crystal & space group & case & lab value & theory & remark & result \\
\hline
NaLiTe & Pnma & (100) surface, 11.4 Å film & - & vdW-DF2 & - & EA 3.9 eV \\
(0001) Ti₆Bi₂N surface & No. 164 & 19.2 Å film & - & DFT (PBEsol) & - & electron work function 4.0 eV \\
calcium peroxide (CaO₂) & No. 71 & - & - & optB88-vdW & - & calculated smallest direct gap 2.353 eV \\
hexagonal tricobalt nitride & - & - & - & DFT (PBEsol) & - & length of lattice vector a 4.464 Å; unit-cell parameter c 4.275 Å \\
AgCuZn2 & R-3m & - & - & DFT (PBEsol) & - & length of lattice vector a 2.749 Å; unit-cell parameter c 25.66 Å; mass density 8.966 g/cm3; mean nearest-neighbour distance 2.602 Å; smallest interatomic separation 2.553 Å \\
B-tantalum pentoxide & No. 15 & Ta-site Ir, 1 in 8 & - & DFT (r2SCAN) & - & substitutional energy 9.0 eV \\
Ca2Pt3CuGa4 & P-4m2 & Ag substituting for Cu, 1 in 4 & - & PET-MAD-S 1.6 (machine-learned potential) & - & substitutional energy 0.1 eV \\
B₃P₂As & No. 25 & B-site Si (site 2 of 4), 1 in 12 & - & hybrid DFT (HSE06) & doubtful: it includes the strain energy of another functional's geometry & substitutional energy 2.6 eV \\
ZrNi₂Si & - & thin (10-10)-oriented layer, about 10 Å thick (on the ordered crystal's own axes), with Pt for the outermost Ni & - & hybrid DFT (HSE06) & - & calculated electronic band gap 0.0 eV \\
lanthanum yttrium oxide (LaYO₃) & No. 187 & O-site As, 1 in 18 & - & DFT (LDA) & - & M_tot per cell 1 μB; largest atomic spin magnetic moment 0.321 μB \\
(110) Zr₂NbBi surface & No. 123 & 12.9 Å film & - & DFT (r2SCAN) & - & E_surf 1.3 J/m^2 \\
SrCuGa₆ & No. 123 & neutral Ga vacancy (next to 2 Cu and 3 Ga), 32-atom cell, from the pure elements & - & r2SCAN+rVV10 & - & formation energy E_f 1.2 eV \\
(010) Sr₄SbBr₅ surface & No. 12 & 6.9 Å film & - & DFT (r2SCAN) & - & IP 3.3 eV \\
InGaAlN₃ & No. 156 & neutral Al vacancy, 24-atom cell & - & DFT (PBEsol) & doubtful: the cell isn't fully relaxed & M_tot per cell 2.621 μB; largest atomic spin magnetic moment 0.422 μB \\
Y2Ni3 & Cmce & (110) surface, 4.4 Å film & - & hybrid DFT (HSE06) & - & electron work function 3.1 eV \\
PtAu₃ & No. 139 & - & - & DFT (PBEsol) & - & D(E) averaged from about 0.2 eV below to about 0.2 eV above EF 0.265 states/eV per atom \\
Ca2ZrO4 & Pbam & (100) surface, 5.7 Å film & - & rigid-ion Morse (force field) & - & E_surf 1.7 J/m^2 \\
Ca₂HgSn & No. 225 & Hg-site Ag, 1 in 8 & - & DFT (r2SCAN) & - & length of lattice vector a 7.617 Å; avg. dopant–NN distance (8 neighbors) 3.266 Å; volume change per atom -1.181 % \\
IrNi5 & Amm2 & (010) surface, 6.4 Å film & - & DFT (r2SCAN) & - & D(E) averaged from about 0.2 eV below to about 0.2 eV above EF 1.005 states/eV per atom; near-EF spin polarization -64.79 %; largest atomic spin magnetic moment 0.963 μB \\
Ba₃Mg₂Cu₂Sb₄ & No. 164 & Ba-site La (12-fold site), 1 in 12 & - & DSH & - & calculated maximum bandgap in the neighbourhood of the Fermi energy 0.299 eV; calculated HOMO-LUMO gap 0.000 eV \\
(100) CdHgS₂ surface & No. 33 & 10.8 Å film & - & hybrid DFT (HSE06) & - & mean nearest-neighbour distance 2.483 Å; separation of the film's two opposite outermost atomic planes 8.870 Å; smallest interatomic separation 2.411 Å \\
(100) LaCuZnGa₂ surface & No. 119 & 6.4 Å film & - & hybrid DFT (HSE06) & doubtful: it includes the strain energy of another functional's geometry & E_surf 1.3 J/m^2 \\
Ir3Ge & I4/mcm & neutral Ir vacancy (13-fold site), 32-atom cell, Ir-rich & - & DFT (r2SCAN) & - & formation energy E_f 1.3 eV \\
ZrTl₂Ga & No. 69 & - & - & PET-MAD-S 1.6 (machine-learned potential) & - & arithmetic mean of the Voigt and Reuss shear moduli 35.39 GPa; E_VRH 91.17 GPa; elastic tensor component C11 115.0 GPa; elastic tensor component C12 67.64 GPa; elastic tensor component C13 42.07 GPa; elastic tensor component C33 115.0 GPa \\
calcium fluoride (CaF₂) & No. 225 & Ca-site Bi, 1 in 16 & - & DFT (r2SCAN) & - & length of lattice vector a 5.477 Å; avg. dopant–NN distance (8 neighbors) 2.511 Å; volume change per atom 2.127 % \\
(10-10) MgScGa surface & No. 194 & 12.3 Å film & - & r2SCAN+SOC & - & E_surf 1.7 J/m^2 \\
Ag₂CuSbTe₄ & No. 121 & Cu-site Zn, 1 in 5 & - & DFT (r2SCAN) & - & D(E) averaged from about 0.4 eV below to about 0.4 eV above EF 0.399 states/eV per atom \\
CuSiO3 & Pmma & - & - & rev-vdW-DF2 & not the ground state & net magnetization 0.2 μB per atom \\
Y₂Sc₃In₃N₈ & No. 12 & - & - & GAM & - & calculated maximum bandgap in the neighbourhood of the Fermi energy 1.307 eV; calculated HOMO-LUMO gap 1.307 eV \\
Mg2GeO4 & Pbam & (010) surface, 13.5 Å film & Mg2GeO4 (spinel, Fd-3m): optical gap = 5.1 eV (film, spectroscopic ellipsometry) & HISS & - & calculated smallest direct gap 6.163 eV \\
Mg₄Zr₃TiO₁₂ & No. 2 & - & - & optPBE-vdW & doubtful: it includes the strain energy of another functional's geometry & E_mix (ref. MgTiO₃ and MgZrO₃, both Pnma) 8.959 meV/atom \\
PdPt3S4 & P42/m & Se substituting for S, 1 in 16 & - & DFT (PBEsol) & - & substitutional energy 0.4 eV \\